{"compound": "gas-phase reaction Al(CH3CH(CH3)O)(CH3)2 → Al(CH3)2 + CH3CH(CH3)O", "method": "RPBE//PBE0-D3(BJ)", "remark": "not checked against measurements", "molar enthalpy of reaction at 298 K [kJ mol⁻¹]": 424.6}
{"compound": "vapor-phase ligand metathesis of WOF4 with Al(CH3)3 giving WO(CH3)F3 and Al(CH3)2F", "method": "PBE0-D3(BJ)//ωB97X-D3(BJ)", "remark": "not checked against measurements", "enthalpy change from reactants to products at 298 K [kJ mol⁻¹]": -63.0}
{"compound": "the gas-phase reaction CH2CHOH → CH2CHO + H", "method": "CCSD(T)//PBE0-D3(BJ)", "remark": "not checked against measurements", "molar enthalpy of reaction at 298 K [kJ mol⁻¹]": 356.5}
{"compound": "gas-phase reaction SiH3(NHiPr) → SiH3(NH2) + propene", "method": "ωB97M(2)//PBE0-D3(BJ)", "remark": "not checked against measurements", "reaction enthalpy change, ΔH_rxn (298 K) [kJ mol⁻¹]": 68.4}
{"compound": "gas-phase reaction SiH2F2 → SiHF + HF", "method": "ωB97M-V//PBE0-D3(BJ)", "remark": "not checked against measurements", "molar enthalpy of reaction at 298 K [kJ mol⁻¹]": 332.6}
{"compound": "the gas-phase reaction Ir(EtCp)(cod) → Ir(cod) + EtCp", "system": "cod: 1,5-cyclooctadiene", "method": "rev-vdW-DF2//PBE0-D3(BJ)", "remark": "not checked against measurements", "molar enthalpy of reaction at 298 K [kJ mol⁻¹]": 438.4}
{"compound": "gas-phase abstraction pathway from NbI5 + H to NbI4 + HI", "method": "PW6B95-D3(BJ)//ωB97X-D3(BJ)", "remark": "the same calculation in ωB97M-V missed its lab check on transition metals' reaction enthalpies", "enthalpy change from reactants to products at 298 K [kJ mol⁻¹]": -160.2}
{"compound": "gas-phase reaction GaEtCl2 → GaHCl2 + C2H4", "method": "ωB97M-V//PBE0-D3(BJ)", "remark": "not checked against measurements", "reaction enthalpy change, ΔH_rxn (298 K) [kJ mol⁻¹]": 124.8, "G(products) − G(reactants) at 298 K and 1 bar [kJ mol⁻¹]": 82, "G(products) − G(reactants) at 500 K and 1 bar [kJ mol⁻¹]": 52, "G(products) − G(reactants) at 700 K and 1 bar [kJ mol⁻¹]": 21}
{"compound": "gas-phase abstraction pathway from Zn(C2H5)2 + Cl to Zn(C2H4)(C2H5) + HCl", "method": "PBE0-D3(BJ)//ωB97X-D3(BJ)", "enthalpy change from reactants to products at 298 K [kJ mol⁻¹]": -48.0}
{"compound": "homogeneous gas-phase silylation step MoOCl4 + Si2Cl6 → MoO(SiCl3)Cl3 + SiCl4", "method": "r2SCAN-D4//ωB97X-D3(BJ)", "remark": "not checked against measurements", "enthalpy change from reactants to products at 298 K [kJ mol⁻¹]": -32.1}
{"compound": "gas-phase reaction InH2(SiH3) → InH + SiH4", "method": "r2SCAN-D4//PBE0-D3(BJ)", "remark": "not checked against measurements", "reaction enthalpy change, ΔH_rxn (298 K) [kJ mol⁻¹]": 34.6}
{"compound": "the gas-phase reaction Ir(MeCp)(cod) → Ir(MeCp) + cod", "system": "cod: 1,5-cyclooctadiene", "method": "r2SCAN-D4//PBE0-D3(BJ)", "remark": "not checked against measurements", "molar enthalpy of reaction at 298 K [kJ mol⁻¹]": 493.4}
{"compound": "gas-phase reaction Al(CH3CH(CH2)CH3)2(iPr-amd) → Al(CH3CH(CH3)NC(CH3)NCHCH3)(CH3CH(CH2)CH3)2 + CH3", "system": "iPr-amd: N,N'-diisopropylacetamidinate", "method": "rev-vdW-DF2//PBE0-D3(BJ)", "remark": "not checked against measurements", "molar enthalpy of reaction at 298 K [kJ mol⁻¹]": 300.7}
{"compound": "gas-phase reaction SiH3Me + NH3 → SiH3(NH2) + CH4", "method": "r2SCAN-D4//PBE0-D3(BJ)", "reaction enthalpy change, ΔH_rxn (298 K) [kJ mol⁻¹]": -46.8}
{"compound": "gas-phase reaction SiBr4 + NH3 → SiBr3(NH2) + HBr", "method": "ωB97M(2)//PBE0-D3(BJ)", "reaction enthalpy change, ΔH_rxn (298 K) [kJ mol⁻¹]": 12.8}
{"compound": "the gas-phase reaction AlH2(CH3CH(CH3)O) → AlH(CH3CH(CH3)O) + H", "method": "CCSD(T)//PBE0-D3(BJ)", "remark": "not checked against measurements", "molar enthalpy of reaction at 298 K [kJ mol⁻¹]": 355.5}